Calculated properties

bare monoclinic ZrO2(-111), surface Zr atom (bonded to 6 O and H; 0.9 Å below the adsorbate-free surface's top heavy atom) beside intact adsorbed SiH2(NEt2)2, coverage 0.75 per nm²; r2SCAN on r2SCAN+rVV10 geometries; net Bader charge of the zirconium atom in the ground state 2.60 e; Bader charge on core-ionised Zr, counting the hole's positive charge 2.64 e